rev-vdW-DF2 gives the dissociation of adsorbed CH3CH2I into adsorbed CH3CHI and H on Cl-precovered Ru(0001) (5.9 Cl atoms per nm²) (1.02 nm² cell) (remark: the barrier may be too high, as the path starts above the reactants' lowest state) a transition-state C–H bond length for the bond being broken of 1.52 Å, an absolute value of the transition-state imaginary frequency, frozen slab of 948 cm⁻¹, a transition-state net Bader charge of the adsorbate of 0.06 e and a change in forward activation energy on including zero-point energy of -0.18 eV.

rev-vdW-DF2 gives cyclo[C(CH3)(O)CHCHCHCH](ads) + O(ads) → cyclo[C(CH3)(O)CHCCHCH](ads) + OH(ads) on Rh(100) a transition-state C–H bond length for the bond being broken of 1.40 Å, a transition-state H–O distance for the bond being formed of 1.33 Å, an absolute value of the transition-state imaginary frequency, frozen slab of 1649 cm⁻¹, a transition-state net Bader charge of the adsorbate of -1.29 e and a change in forward activation energy on including zero-point energy of -0.15 eV.

rev-vdW-DF2 predicts that the reaction CH2CH(CH2)O* + O* → CH2CH(CH)O* + OH* on Ir(100) has a transition-state C–H bond length for the bond being broken of 1.44 Å, a transition-state H–O distance for the bond being formed of 1.23 Å, an absolute value of the transition-state imaginary frequency, frozen slab of 1563 cm⁻¹, a transition-state net Bader charge of the adsorbate of -1.21 e and a change in forward activation energy on including zero-point energy of -0.17 eV.

rev-vdW-DF2 predicts that the dissociation of adsorbed (CH3)2NNH2 into adsorbed CH3N(CH2)NH2 and H on F-precovered Mo(110) (10.7 F atoms per nm²) (1.12 nm² cell) (remark: the layer has a lower arrangement that the search missed; the barrier may be too high, as the path starts above the reactants' lowest state; the layer rearranges into a higher form than its reference, and a lower one may exist) has a transition-state C–H bond length for the bond being broken of 1.46 Å, an absolute value of the transition-state imaginary frequency, frozen slab of 947 cm⁻¹, a transition-state net Bader charge of the adsorbate of -0.11 e and a change in forward activation energy on including zero-point energy of -0.18 eV.

rev-vdW-DF2 predicts that the surface dissociation step CHCCHC* + * → CCHCC* + H* on Al/Ru-terminated RuAl(110) has a transition-state C–H bond length for the bond being broken of 1.56 Å, an absolute value of the transition-state imaginary frequency, frozen slab of 915 cm⁻¹, a transition-state net Bader charge of the adsorbate of -1.79 e and a change in forward activation energy on including zero-point energy of -0.16 eV.

rev-vdW-DF2 gives H atom transfer from adsorbed CH2CH to the Al-terminated Ni2Al3(10-11) surface, leaving C2H2* a transition-state C–H bond length for the bond being broken of 1.81 Å, an absolute value of the transition-state imaginary frequency, frozen slab of 669 cm⁻¹, a transition-state net Bader charge of the adsorbate of -2.40 e and a change in forward activation energy on including zero-point energy of -0.11 eV.

rev-vdW-DF2 gives the reaction CH2CH* → CH2C* + H* on Al/Cu-terminated θ-CuAl2(101) (remark: the surface itself rearranges) a transition-state C–H bond length for the bond being broken of 1.64 Å, an absolute value of the transition-state imaginary frequency, frozen slab of 1189 cm⁻¹, a transition-state net Bader charge of the adsorbate of -1.45 e and a change in forward activation energy on including zero-point energy of -0.20 eV.

rev-vdW-DF2 predicts that CH2CHC* → CHCHC* + H* on Al/Cu-terminated η2-CuAl(001) (axes b < c < a) has a transition-state C–H bond length for the bond being broken of 1.67 Å, an absolute value of the transition-state imaginary frequency, frozen slab of 1031 cm⁻¹, a transition-state net Bader charge of the adsorbate of -2.22 e and a change in forward activation energy on including zero-point energy of -0.17 eV.

rev-vdW-DF2 predicts that the reaction CH3NH* → CH2NH* + H* on Al-terminated D023-ZrAl3(110) has a transition-state C–H bond length for the bond being broken of 1.66 Å, an absolute value of the transition-state imaginary frequency, frozen slab of 653 cm⁻¹, a transition-state net Bader charge of the adsorbate of -1.81 e and a change in forward activation energy on including zero-point energy of -0.21 eV.